DFT results

Within r2SCAN, the (11-20) surface of Ge2SiC in P3m1 (5.2 Å film) (remark: doubtful: it includes the strain energy of another functional's geometry) is found to have an E<sub>surf</sub> of 0.72 J m-2.
The (11-20) surface plane of WC-type niobium nitride (slab thickness = 4.4 Å) was studied in r2SCAN (remark: doubtful: it includes the strain energy of another functional's geometry), where its E<sub>surf</sub> equals 3.20 J m-2.
Within MEAM (force field), the (11-20) surface plane of Ca1 Mg1 in R-3m (slab thickness = 14.8 Å) is found to have an E<sub>surf</sub> of 0.49 J m-2.
The (010) surface of Ag2Se in Cmcm (11.6 Å film) was studied in PBE (remark: doubtful: it includes the strain energy of another functional's geometry), where its E<sub>surf</sub> equals 0.11 J m-2.
Within vdW-DF-cx, the (11-20) surface plane of IGZO in R3m (slab thickness = 8.2 Å) is found to have an E<sub>surf</sub> of 1.35 J m-2.
Within PET-MAD-S 1.6 (machine-learned potential), the (010) surface plane of ordered ThSi<sub>0.5</sub>Ge<sub>0.5</sub> in Pmc2<sub>1</sub> (slab thickness = 11.7 Å) is found to have an E<sub>surf</sub> of 1.45 J m-2.
The (001) surface plane of germanium dioxide in I4<sub>1</sub>/amd (slab thickness = 4.6 Å) was studied in PET-OMAD-S (machine-learned potential), where its E<sub>surf</sub> equals 1.83 J m-2.
The (110) surface plane of chalcopyrite copper aluminum ditelluride (slab thickness = 10.8 Å) was studied in PET-OMAD-S (machine-learned potential), where its E<sub>surf</sub> equals 0.37 J m-2.
The (010) surface of YSc2AlN4 in C2/m (4.8 Å film) was studied in PBEsol (remark: doubtful: it includes the strain energy of another functional's geometry), where its E<sub>surf</sub> equals 2.72 J m-2.
Within LDA, the (110) surface plane of ordered Hf<sub>0.5</sub>Ti<sub>0.5</sub>Si<sub>2</sub> in F222 (slab thickness = 8.5 Å) (remark: doubtful: it includes the strain energy of another functional's geometry) is found to have an E<sub>surf</sub> of 2.43 J m-2.
The (001) surface plane of manganese disulfide in Pa-3 (slab thickness = 8.2 Å) was studied in PBEsol (remark: doubtful), where its E<sub>surf</sub> equals 1.09 J m-2.
Within PET-OMAD-S (machine-learned potential), the (111) surface plane of vacancy-ordered double perovskite cesium hexachlorostannate in Fm-3m (slab thickness = 11.9 Å) is found to have an E<sub>surf</sub> of 0.05 J m-2.
Within PBE, the (100) surface plane of orthorhombic magnesium silicon nitride (slab thickness = 5.3 Å) is found to have an E<sub>surf</sub> of 1.70 J m-2.
As measured, TiO2 (rutile, P42/mnm) has a mean surface energy of 2.2 J/m² (surface enthalpy). The (001) surface plane of titanium dioxide in Pnma (slab thickness = 18.1 Å) was studied in PBE (remark: doubtful: it includes the strain energy of another functional's geometry), where its E<sub>surf</sub> equals 0.64 J m-2.
Within PBE, the (10-10) surface plane of Ba1 Cu1 in P6<sub>3</sub>/mmc (slab thickness = 3.9 Å) is found to have an E<sub>surf</sub> of 0.58 J m-2.
Within r2SCAN, the (11-20) surface plane of Ag1 La1 O2 in P6<sub>3</sub>/mmc (slab thickness = 5.8 Å) (remark: doubtful: it includes the strain energy of another functional's geometry) is found to have an E<sub>surf</sub> of 0.82 J m-2.
The (010) surface plane of Al1 As1 Ni2 in Pmn2<sub>1</sub> (slab thickness = 10.8 Å) was studied in r2SCAN (remark: doubtful: it includes the strain energy of another functional's geometry), where its E<sub>surf</sub> equals 2.17 J m-2.
The (11-20) surface plane of Al2 In1 P3 in P3m1 (slab thickness = 6.0 Å) was studied in LDA (remark: doubtful: it includes the strain energy of another functional's geometry), where its E<sub>surf</sub> equals 0.98 J m-2.
Within PBEsol, the (010) surface plane of ordered Ga<sub>0.4</sub>Al<sub>0.6</sub>P<sub>0.8</sub>As<sub>0.2</sub> in Cm (slab thickness = 5.8 Å) is found to have an E<sub>surf</sub> of 0.96 J m-2.
The (100) surface plane of magnesium metasilicate in C2/m (slab thickness = 10.3 Å) was studied in PBEsol, where its E<sub>surf</sub> equals 1.12 J m-2.
Within PBEsol, the (110) surface plane of ordered In<sub>0.5</sub>Ga<sub>0.5</sub>N in I-42d (slab thickness = 5.1 Å) (remark: doubtful: it includes the strain energy of another functional's geometry) is found to have an E<sub>surf</sub> of 1.70 J m-2.
The (0001) surface plane of Ag1 Mg3 in P6<sub>3</sub>/mmc (slab thickness = 12.2 Å) was studied in EAM (force field), where its E<sub>surf</sub> equals 0.51 J m-2.
Within PW91, the (010) surface plane of yttrium niobate in P2/c (slab thickness = 10.8 Å) (remark: doubtful: it includes the strain energy of another functional's geometry) is found to have an E<sub>surf</sub> of 1.21 J m-2.
The (010) surface of GeSc2Se2Te2 in Imm2 (5.7 Å film) was studied in PET-OMat-S (machine-learned potential), where its E<sub>surf</sub> equals 0.13 J m-2.
The (100) surface plane of Sb1 Se3 in P4/mmm (slab thickness = 5.8 Å) was studied in r2SCAN (remark: doubtful: it includes the strain energy of another functional's geometry), where its E<sub>surf</sub> equals 0.03 J m-2.
Within PW91, the (100) surface plane of As2 Ba1 Co1 Cu1 in I-4m2 (slab thickness = 8.3 Å) (remark: doubtful: it includes the strain energy of another functional's geometry) is found to have an E<sub>surf</sub> of 0.76 J m-2.
Within PBE, the (001) surface plane of cotunnite-type strontium hydride in Pnma (slab thickness = 18.0 Å) (remark: doubtful: it includes the strain energy of another functional's geometry) is found to have an E<sub>surf</sub> of 0.53 J m-2.
Within PET-OMAD-S (machine-learned potential), the (110) surface plane of aluminum antimonide (slab thickness = 6.6 Å) is found to have an E<sub>surf</sub> of 0.62 J m-2.
Within r2SCAN, the (010) surface plane of ordered In<sub>0.25</sub>Ga<sub>0.75</sub>As<sub>0.75</sub>Sb<sub>0.25</sub> in Cm (slab thickness = 10.4 Å) (remark: doubtful: it includes the strain energy of another functional's geometry) is found to have an E<sub>surf</sub> of 0.56 J m-2.
Within rSCAN, the (110) surface plane of Pt1 Si1 Zr1 in F-43m (slab thickness = 10.8 Å) (remark: doubtful: it includes the strain energy of another functional's geometry) is found to have an E<sub>surf</sub> of 2.12 J m-2.
The (10-10) surface plane of hexagonal nickel(II) sulfide (slab thickness = 6.0 Å) was studied in PBE, where its E<sub>surf</sub> equals 0.34 J m-2.
Within rev-vdW-DF2, the (010) surface plane of ordered W<sub>0.5</sub>Mo<sub>0.5</sub> in Cmmm (slab thickness = 11.1 Å) is found to have an E<sub>surf</sub> of 3.35 J m-2.